Calculated properties

| Compound | Space group | System | experiment | Theory | Remark | Total (electronic + ionic) dielectric constant |
|---|---|---|---|---|---|---|
| RbMg2AsSe | I-4m2, no. 119 | - | - | DFT-PBE | doubtful | 11.1 |
| w-BN | P6_3mc, no. 186 | uniaxial strain ε = +1.5% along [0001] | unstrained BN (hexagonal, P63/mmc): static permittivity 4 (ceramic, 298 K, at 1 MHz) | DFT-r2SCAN | - | 7.0 |